DFT results

With r2SCAN, we obtain for trigonal MgZr5Ru6 intermetallic (space group P-3m1) (spin-orbit: if heavy) a ρ(300 K) for 8 nm × 8 nm wire (r2SCAN, SOC-corrected where applicable) of 27.6 micro-ohm cm.

Calculations on cubic strontium selenide (Sr4Se3) (space group Pm-3m) with r2SCAN yield a shear modulus of elasticity of 25 GPa and a Young's modulus E of 60 GPa.

With AMSET without the carriers' screening of phonons (r²SCAN's bands fitted to HSE06's, with spin-orbit coupling), we obtain for cadmium germanium diphosphide chalcopyrite a relative contribution of polar optical phonons to hole scattering in the pure crystal at 600 K of 93 %, an AMSET p-type PF_best/PF_worst at 600 K and the optimal doping for the best axis of 1.0, a p-type PF_max (AMSET, best axis, 600 K) of 32.7 μW/(cm K²), a p-type conductivity at p = 10¹⁹ cm⁻³ and 600 K (AMSET) of 92 S/cm and a hole mobility at p = 10¹⁹ cm⁻³ and 600 K (AMSET) of 57 cm²/(V s).

Calculations on monoclinic platinum bismuth selenide (Pt3Bi2Se2) (space group C2/m) with r2SCAN yield a formation energy from the elements of -0.33 eV per atom.

With HSE06, on the structure from r²SCANh, of the electrons alone, at long wavelengths, we obtain for monoclinic ZnCu2SiSe3S (space group Cm) an index of refraction calculated with HSE06 of 2.605 and a Δn (HSE06) of 0.081.

With MPB, on r²SCAN with the gap of HSE06, we obtain for trigonal SrGe4O9 (space group P321) a shortest wavelength with anomalous dispersion in a waveguide of 622 nm.

With r2SCAN, we obtain for Zn2SiTe4 (space group I-4) a shear modulus of elasticity of 23 GPa and a Young's modulus E of 56 GPa.

Calculations on cubic MoBaO3 (wavelength: 633, thickness: 10) with PBEsol yield an a* of 39, a CIE 1976 colour parameter b* of 79, a chroma √(a*² + b*²) of 88, a fraction of incident solar radiation absorbed by a flat surface of 32 %, a daylight transmittance at a film thickness of 10 nm of 96 % and a width of the photon-energy interval showing hyperbolic behaviour of 0.00 eV.